| crystal | symmetry | system | functional | remark | result |
|---|---|---|---|---|---|
| tantalum pentoxide | Pmmn | yttrium on the tantalum site, 12.5% Y doping | PBEsol+SOC | doubtful: the moment doesn't fit the electron count, so bands are partly filled on this k-mesh | net μ_spin per cell 1.291 Bohr magnetons; max. atomic spin moment ms 0.515 Bohr magnetons; maximum absolute local orbital moment 0.007 Bohr magnetons |
| Ba3SSe2 | C2/c | As substituting for S, 1 in 6 | DFT-r2SCAN | - | net μ_spin per cell 1 Bohr magnetons |
| CsGeBiBr6 | P312 | selenium on the bromine site, 1-in-18 replacement | DFT (LDA) | - | net μ_spin per cell 1 Bohr magnetons; max. atomic spin moment ms 0.268 Bohr magnetons |
| SeS2 | P1 | Ga substituting for Se (site 1 of 2), 1 in 12 | r²SCAN+D3(BJ) | - | net μ_spin per cell 1 Bohr magnetons; max. atomic spin moment ms 0.157 Bohr magnetons |
| RbK2SbBr6 | R3 | neutral rubidium vacancy, simulation box of 40 atoms | r²SCAN+D3(BJ) | - | net μ_spin per cell 1 Bohr magnetons; max. atomic spin moment ms 0.061 Bohr magnetons |
| strontium titanate | R-3c | neutral oxygen vacancy, simulation box of 40 atoms | DFT-r2SCAN | doubtful: the moment doesn't fit the electron count, so bands are partly filled on this k-mesh | net μ_spin per cell 1.285 Bohr magnetons; max. atomic spin moment ms 0.166 Bohr magnetons |
| GeO2 | Pnma | In substituting for Ge, 1 in 8 | MS0 | - | net μ_spin per cell 1 Bohr magnetons; max. atomic spin moment ms 0.375 Bohr magnetons |
| InGa2AlSe4 | P3m1 | neutral aluminum on the selenium site (site 3 of 8), simulation box of 48 atoms | r²SCAN+D3(BJ) | doubtful: the moment doesn't fit the electron count, so bands are partly filled on this k-mesh | net μ_spin per cell 0.750 Bohr magnetons; max. atomic spin moment ms 0.112 Bohr magnetons |